Computed values

At the PBEsol ΔSCF on r2SCAN+rVV10 geometries level, a C atom (in C12H31AlN3; bonded to 2 H, N and C; C-N 1.45 Å, C-C 1.53 Å; one of 4 alike) of reacted Al(NEt2)3 (turned into C12H31AlN3 (with H from the slab, on O)) on low-cristobalite SiO2 (101) facet terminated by single silanols at 4.9/nm² (coverage 0.61 per nm²) (remark: its lab check passed, but had no case like this; other products may be lower) shows a C 1s core ionization energy (relative to the vacuum level of the surface with no adsorbate, calibrated using one experimental peak) of 290.90 eV.
At the RPBE ΔSCF on r2SCAN+rVV10 geometries level, a C atom (bonded to 2 H, N and C) of intact adsorbed BuNH2 on bare Ru(0001) surface (coverage 0.99 per nm²) (remark: its lab check passed, but had no case like this) shows a C 1s binding energy (referenced to the Fermi level, calibrated to one measured line) of 285.88 eV.
According to HSE06 ΔSCF on r2SCAN+rVV10 geometries, a C atom (bonded to 2 H and 2 C; one of 2 alike) of intact adsorbed BuOH on HfO2(-111) (monoclinic, hydroxylated, 2.3 terminal OH nm⁻² + 2.3 bridging OH nm⁻²) (coverage 0.76 per nm²) (remark: its lab check passed, but had no case like this) has a C 1s core ionization energy (relative to the vacuum level of the surface with no adsorbate, calibrated using one experimental peak) of 290.52 eV.
At the PBEsol ΔSCF on r2SCAN+rVV10 geometries level, a C atom (in C4H10AlO; bonded to 3 H and C; 2.8 Å above the adsorbate-free surface's top heavy atom) of reacted AlMe2(OiPr) (split into C4H10AlO (on Mo) and CH3 (on Mo)) on bare Mo(110) surface (coverage 0.89 per nm²) (remark: its lab check passed, but had no case like this; other products may be lower) shows a C 1s binding energy (referenced to the Fermi level, calibrated to one measured line) of 284.73 eV.